r2SCAN meta-GGA run on SrNb6Sn6 (space group P6/mmm), neutral vacant tin site (site 2 of 3), 26-atom host supercell finished: mean outward shift of the defect site's first shell of neighbours = -0.057 Å, largest shift of a host atom = 0.145 Å
r2SCAN meta-GGA run on Hg3S2Te(010) surface (space group Cc), 13.0 Å thick layer finished: surface energy = 0.16 J/m²
r²SCAN+D3(BJ) run on Zr3Se2Te4 (space group P-3m1), Cl substituting for Se, 1 in 8 finished: density of states within about 0.4 eV of the Fermi level = 0.342 states/eV per atom
PET-OMAD-S (machine-learned potential) run on HfSnS2Te2 (space group Imma), neutral Sn-on-Te antisite, 24-atom cell, from the pure elements finished: defect formation energy = 0.16 eV
HSE06 hybrid DFT run on Ag2Cu7 (space group P-31m), (11-20) surface, 9.1 Å film (remark: doubtful: it includes the strain energy of another functional's geometry) finished: surface energy = 1.20 J/m²
optB86b-vdW run on TiW2Mn(110) surface (space group F-43m), 4.3 Å thick layer (remark: doubtful: it includes the strain energy of another functional's geometry) finished: surface energy = 3.03 J/m²
MACE-MPA-0 (machine-learned potential) run on Ga3BN3P(11-20) surface (space group P3m1), 4.8 Å thick layer finished: surface energy = 1.10 J/m²
DFT-LDA run on Cs2CdSnTe4 (space group I-42m) finished: hole mass (harmonic mean over directions) = 0.498 m_e